{"formula": "amorphous In-Ga mixed oxide with a molar In-to-Ga ratio of 2:1", "case": "O atom (bonded to 1 In and 2 Ga; 3.23 Å from the defect) at interstitial H (charge +1; as a hydroxyl; nearest metals Ga at 2.5 Å, In at 2.7 Å, In at 2.8 Å, Ga at 3.1 Å and In at 3.1 Å)", "xc": "LAK on r2SCAN geometries", "remark": "such values missed their lab check; a learned potential made the glass; includes a lasting rearrangement of the glass", "oxygen-17 quadrupolar coupling C_Q [MHz]": 4.67}
{"formula": "In-Ga-Zn oxide (amorphous, 4:1:1 metal atomic ratio)", "case": "O atom (bonded to 3 In and 1 Zn; 3.44 Å from the defect) at an O vacancy (charge 0; the missing O was bonded to 4 In; nearest metals In at 1.6 Å, In at 1.9 Å, In at 2.0 Å, In at 2.7 Å and In at 3.6 Å)", "xc": "HSE06 on r2SCAN geometries", "remark": "such values missed their lab check; a learned potential made the glass", "oxygen-17 quadrupolar coupling C_Q [MHz]": -2.13}
{"formula": "In-Ga-Zn oxide (amorphous, 2:3:1 metal atomic ratio)", "case": "O atom (bonded to 1 In, 1 Ga and 2 Zn at 1.90 to 2.11 Å), defect-free, quenched sample 4", "xc": "LAK on r2SCAN geometries", "remark": "such values missed their lab check; a learned potential made the glass", "oxygen-17 quadrupolar coupling C_Q [MHz]": -1.71}
{"formula": "amorphous In-Zn oxide (In:Zn = 1:2)", "case": "O atom (bonded to 1 In and 3 Zn at 1.98 to 2.08 Å), defect-free, quenched sample 4", "xc": "r2SCAN with semicore states", "remark": "such values missed their lab check; a learned potential made the glass", "oxygen-17 quadrupolar coupling C_Q [MHz]": 3.49}
{"formula": "In-Ga-Zn oxide (amorphous, 5:1:3 metal atomic ratio)", "case": "O atom (bonded to 2 In and 2 Zn; 3.43 Å from the defect) at interstitial H (charge -1; as a hydroxyl; nearest metals Zn at 2.5 Å, Zn at 2.8 Å, In at 2.8 Å, In at 2.8 Å and Zn at 2.8 Å)", "xc": "r²SCAN", "remark": "such values missed their lab check; a learned potential made the glass; it may ionize in a larger cell; metals trap two of the electrons, and in HSE06 such forms are almost never as stable as charge +1; includes a lasting rearrangement of the glass; the sign means little, as η is near 1", "oxygen-17 quadrupolar coupling C_Q [MHz]": -2.38, "electric-field-gradient (EFG) asymmetry η": 0.96}
{"formula": "amorphous In-Ga oxide (In:Ga = 1:2)", "case": "O atom (bonded to 1 In and 2 Ga; 3.60 Å from the defect) at interstitial H (charge -1; as a hydroxyl; nearest metals Ga at 2.3 Å, Ga at 2.5 Å, In at 2.5 Å, Ga at 2.9 Å and In at 3.0 Å)", "xc": "r²SCAN", "remark": "such values missed their lab check; a learned potential made the glass; metals trap two of the electrons, and in HSE06 such forms are almost never as stable as charge +1; includes a lasting rearrangement of the glass", "oxygen-17 quadrupolar coupling C_Q [MHz]": 5.18, "electric-field-gradient (EFG) asymmetry η": 0.18}
{"formula": "amorphous In-Zn mixed oxide with a molar In-to-Zn ratio of 1:1", "case": "O atom (bonded to 3 In and 1 Zn at 1.99 to 2.34 Å), defect-free, quenched sample 5", "xc": "r2SCAN with semicore states", "remark": "such values missed their lab check; a learned potential made the glass", "oxygen-17 quadrupolar coupling C_Q [MHz]": -2.52}
{"formula": "amorphous In-Ga oxide (In:Ga = 1:5)", "case": "O atom (bonded to 3 Ga; 3.41 Å from the defect) at interstitial H (charge -1; as a hydroxyl; nearest metals Ga at 2.6 Å, In at 2.7 Å, Ga at 2.8 Å, Ga at 3.1 Å and Ga at 3.2 Å)", "xc": "r²SCAN", "remark": "such values missed their lab check; a learned potential made the glass; metals trap two of the electrons, and in HSE06 such forms are almost never as stable as charge +1; includes a lasting rearrangement of the glass", "oxygen-17 quadrupolar coupling C_Q [MHz]": 6.07, "electric-field-gradient (EFG) asymmetry η": 0.32}
{"formula": "amorphous Ga-Zn oxide (Ga:Zn = 2:1)", "case": "O atom (bonded to 2 Ga and 1 Zn at 1.84 to 1.96 Å), defect-free, quenched sample 4", "xc": "r2SCAN with semicore states", "remark": "such values missed their lab check; a learned potential made the glass", "oxygen-17 quadrupolar coupling C_Q [MHz]": 6.26}
{"formula": "a-In2O3", "case": "O atom (bonded to 4 In at 2.07 to 2.28 Å) (the lower in coupling of 2 such), defect-free, quenched sample 6", "xc": "LAK on r2SCAN geometries", "remark": "such values missed their lab check; a learned potential made the glass", "oxygen-17 quadrupolar coupling C_Q [MHz]": -2.11}
{"formula": "amorphous In-Ga-Zn oxide (In:Ga:Zn = 2:1:2)", "case": "O atom (bonded to 1 Ga and 3 Zn at 1.90 to 2.05 Å), defect-free, quenched sample 5", "xc": "r2SCAN with semicore states", "remark": "such values missed their lab check; a learned potential made the glass", "oxygen-17 quadrupolar coupling C_Q [MHz]": 3.04}
{"formula": "amorphous In-Zn mixed oxide with a molar In-to-Zn ratio of 1:5", "case": "O atom (bonded to 1 In and 2 Zn; to 1 In and 3 Zn without the defect; 1.50 Å from the defect) at an O vacancy holding two H (charge +2; as one H on metal and a hydroxyl; the missing O was bonded to 4 Zn; nearest metals Zn at 1.7 Å, Zn at 2.0 Å, Zn at 2.2 Å, Zn at 2.6 Å and In at 3.1 Å)", "xc": "r²SCAN", "remark": "such values missed their lab check; a learned potential made the glass; includes a lasting rearrangement of the glass", "oxygen-17 quadrupolar coupling C_Q [MHz]": 2.24, "electric-field-gradient (EFG) asymmetry η": 0.49}